First-principles data

We ran DFT-HSE06 on Fe2Cu4SeS3 (No. 8) (remark: doubtful: the run may have ended in a false, metastable or unconverged electronic or spin state) and found that its density of electronic states g(E) within roughly 0.2 eV on either side of the Fermi level is 0.231 states/eV per atom.
When Ta2Al3Ti2 intermetallic (No. 166) is calculated with DFT (LDA), the density of electronic states g(E) within roughly 0.2 eV on either side of the Fermi level is 0.876 states/eV per atom.
We ran DFT-PBEsol on Hf5C4O (No. 166) ([11-20] axis strained uniaxially by -2%) and found that its density of electronic states g(E) within roughly 0.2 eV on either side of the Fermi level is 0.272 states/eV per atom, its strain energy per atom is 6.606 meV per atom and its σ (uniaxial, tension positive) is -8.725 GPa.
We ran r²SCAN+rVV10 on cadmium zinc gallium nitride (Cd4ZnGaN2) (No. 187) (lattice fixed to that of Co4ZnGaN2) and found that its density of electronic states g(E) within roughly 0.2 eV on either side of the Fermi level is 0.390 states/eV per atom.
We ran GFN1-xTB (tight binding) on zirconium selenide (Zr3Se2) (No. 139) (at p = 3 GPa) and found that its density of electronic states g(E) within roughly 0.2 eV on either side of the Fermi level is 2.945 states/eV per atom.
We ran DFT-r2SCAN on Nb4Cd3 intermetallic (No. 139) and found that its density of electronic states g(E) within roughly 0.2 eV on either side of the Fermi level is 0.956 states/eV per atom.
When IrSn2 (Fm-3m) (-0.75% biaxial strain in the (110) plane) is calculated with HSE12s, the density of electronic states g(E) within roughly 0.2 eV on either side of the Fermi level is 0.348 states/eV per atom and the mean magnitude of the group velocity on the Fermi surface is 8.824 10⁵ m/s.
We ran DFT-HSE06 on rock salt vanadium nitride (No. 225) (at p = 12 GPa) and found that its density of electronic states g(E) within roughly 0.2 eV on either side of the Fermi level is 0.586 states/eV per atom and its mean magnitude of the group velocity on the Fermi surface is 6.361 10⁵ m/s.
We ran rev-vdW-DF2 on tin vanadium molybdenum sulfide (SnVMoS6) (No. 156) (at p = 1 GPa) and found that its density of electronic states g(E) within roughly 0.2 eV on either side of the Fermi level is 0.327 states/eV per atom, its DOS spin polarization near EF is 33.57 % and its max. atomic spin moment ms is 1.043 μB.
When LaAu2Li2 intermetallic (No. 139) is calculated with WC, the density of electronic states g(E) within roughly 0.2 eV on either side of the Fermi level is 0.485 states/eV per atom.
We ran SCAN on Au2HgSnS2Te2 (No. 42) and found that its density of electronic states g(E) within roughly 0.2 eV on either side of the Fermi level is 0.094 states/eV per atom.
When Bi2Se2Te (No. 139) is calculated with DFT-PBEsol, the density of electronic states g(E) within roughly 0.2 eV on either side of the Fermi level is 0.322 states/eV per atom.
When TaAu2Cu intermetallic (No. 123) is calculated with DFT-PBEsol, the density of electronic states g(E) within roughly 0.2 eV on either side of the Fermi level is 0.503 states/eV per atom and the mean magnitude of the group velocity on the Fermi surface is 6.450 10⁵ m/s.
We ran DFT-PBEsol on Ti3Ir2NiGa2Al (Amm2) and found that its density of electronic states g(E) within roughly 0.2 eV on either side of the Fermi level is 0.369 states/eV per atom.
We ran DFT-PBEsol on RuCo2NiAl2 intermetallic (No. 156) (at p = 5 GPa) and found that its density of electronic states g(E) within roughly 0.2 eV on either side of the Fermi level is 0.834 states/eV per atom, its DOS spin polarization near EF is 9.92 % and its max. atomic spin moment ms is 0.669 μB.
When NbAl3 (niobium trialuminide) (No. 221) is calculated with DFT-r2SCAN, the density of electronic states g(E) within roughly 0.2 eV on either side of the Fermi level is 0.500 states/eV per atom and the mean magnitude of the group velocity on the Fermi surface is 5.589 10⁵ m/s.
We ran DFT-HSE06 on Pd2Sn3 intermetallic (No. 194) (-4.5% biaxial (10-10) strain at constant perpendicular cell length) and found that its density of electronic states g(E) within roughly 0.2 eV on either side of the Fermi level is 0.228 states/eV per atom, its strain energy per atom is 67.99 meV per atom and its direction-averaged in-plane stress σip (positive for tension) is -12.73 GPa.
We ran r²SCAN+D3(BJ) on PtTa2S4Se2 (No. 12) ([010] axis strained uniaxially by -1.2%) and found that its density of electronic states g(E) within roughly 0.2 eV on either side of the Fermi level is 0.142 states/eV per atom, its strain energy per atom is 1.703 meV per atom and its σ (uniaxial, tension positive) is -2.155 GPa.
We ran DFT-PBEsol on Mn3FePt4 intermetallic (No. 123) (lattice fixed to that of Mn3FeCo4) and found that its density of electronic states g(E) within roughly 0.2 eV on either side of the Fermi level is 1.367 states/eV per atom, its DOS spin polarization near EF is -42.11 %, its max. atomic spin moment ms is 2.751 μB, its E_MAE (easy axis > 0) is 0.081 meV per atom, its magnetocrystalline anisotropy constant K (K > 0 for an easy axis) is 1.176 MJ/m³ and its orbital moment m_orb of the most strongly magnetic element is 0.041 μB.
We ran DFT-HSE06 on AlNi (C2/m) (+3% biaxial strain in the (001) plane) and found that its density of electronic states g(E) within roughly 0.2 eV on either side of the Fermi level is 0.305 states/eV per atom.
We ran AM05 on TaCu intermetallic (No. 123) and found that its density of electronic states g(E) within roughly 0.2 eV on either side of the Fermi level is 0.852 states/eV per atom.
We ran DFT-r2SCAN on CoPtAl6 intermetallic (No. 160) and found that its density of electronic states g(E) within roughly 0.2 eV on either side of the Fermi level is 0.471 states/eV per atom, its DOS spin polarization near EF is -23.24 % and its max. atomic spin moment ms is 1.529 μB.
When PdCu2Al intermetallic (No. 123) is calculated with DFT-HSE06, the density of electronic states g(E) within roughly 0.2 eV on either side of the Fermi level is 0.287 states/eV per atom and the mean magnitude of the group velocity on the Fermi surface is 9.495 10⁵ m/s.
We ran DFT (LDA) on Hf4AgIn3 intermetallic (No. 139) (biaxial ε∥ = +3%, (100) plane) and found that its density of electronic states g(E) within roughly 0.2 eV on either side of the Fermi level is 0.807 states/eV per atom.